DFT results

compound	system	functional	remark	reaction threshold energy from thermochemistry at 0 K [eV]
the gas-phase dissociative electron attachment e⁻ + Al(CF3) → Al⁻ + CF3	-	ωB97M-V//ωB97X-D3(BJ)	not checked against measurements	2.89
electron-induced fragmentation of gas-phase SeF into F⁺, a neutral selenium atom and 2 outgoing electrons	-	B2GP-PLYP-D3(BJ)//ωB97X-D3(BJ)	not checked against measurements	20.71
gas-phase dissociative ionization e⁻ + Me2O → OCH3 + CH3⁺ + 2 e⁻	parent molecule: dimethyl ether	PBE0-D3(BJ)//ωB97X-D3(BJ)	-	13.35
gas-phase dissociative ionization e⁻ + MoCl3(NEt2) → MoCl2(NEt2)⁺ (rearranged) + Cl + 2 e⁻	-	r2SCAN-D4//ωB97X-D3(BJ)	not checked against measurements	10.94
gas-phase ion-pair formation e⁻ + BBr3(NCMe) → BBr3⁻ + MeCN⁺ + e⁻	NCMe: acetonitrile	B2GP-PLYP-D3(BJ)//ωB97X-D3(BJ)	not checked against measurements	11.69
the gas-phase dissociative electron attachment e⁻ + HiPr-amd → (CH3)2CHNHC(CH3)NC(CH3)2⁻ + H	parent molecule: N,N'-diisopropylacetamidine	PBE0-D3(BJ)//ωB97X-D3(BJ)	not checked against measurements	3.55
process e⁻ + SnH₂(NH₂) → SnH₂ + NH₂⁻ (dissociative attachment, gas phase)	-	r2SCAN-D4//ωB97X-D3(BJ)	not checked against measurements	1.61
gas-phase dissociative electron attachment e⁻ + nBuNH2 → nBu⁻ + NH2	parent molecule: butylamine	B2GP-PLYP-D3(BJ)//ωB97X-D3(BJ)	not checked against measurements	3.62
the gas-phase dissociative electron attachment e⁻ + COS → CS + O⁻	-	ωB97M-V//ωB97X-D3(BJ)	not checked against measurements	5.51
gas-phase DI channel e⁻ + IrO₃ → 2e⁻ + IrO₂⁺ + O	-	r2SCAN-D4//ωB97X-D3(BJ)	not checked against measurements; the double hybrid and the other functionals disagree	15.45
gas-phase dissociative electron attachment e⁻ + SnMe2Br2 → SnMe2Br⁻ + Br	-	CCSD(T)//ωB97X-D3(BJ)	not checked against measurements	1.04
dissociation of gas-phase BH(NH₃) on electron capture into neutral H and a loose fragment complex of overall formula B(NH₃)⁻	-	PBE0-D3(BJ)//ωB97X-D3(BJ)	not checked against measurements; a ground state's spin is unsure	0.02
electron-induced loss of a singly charged oxygen cation from gas-phase MnOBr₂ leaving neutral MnBr₂ and 2 free electrons	-	ωB97M-V//ωB97X-D3(BJ)	not checked against measurements; the double hybrid and the other functionals disagree	15.90
the gas-phase dissociative ionization e⁻ + HfF(NH3) → Hf(NH3)⁺ + F + 2 e⁻	-	PBE0-D3(BJ)//ωB97X-D3(BJ)	not checked against measurements	12.34
gas-phase DI channel e⁻ + BH₂(PH₃) → 2e⁻ + BH(PH₃)⁺ + H	-	B2GP-PLYP-D3(BJ)//ωB97X-D3(BJ)	not checked against measurements	11.05
gas-phase dissociative ionization e⁻ + SiF(OMe)3 → Si(OMe)3 + F⁺ + 2 e⁻	-	B2GP-PLYP-D3(BJ)//ωB97X-D3(BJ)	not checked against measurements	24.38